{"compound": "trigonal Ta2Mo2CN3", "space_group": "P3m1", "system": "-0.5% uniaxial strain along [0001]", "method": "r²SCAN", "cell volume per atom [Å3/atom]": 11}
{"compound": "hexagonal Lu3RuGa2Zn3", "space_group": "P-62m", "method": "SOGGA", "cell volume per atom [Å3/atom]": 18}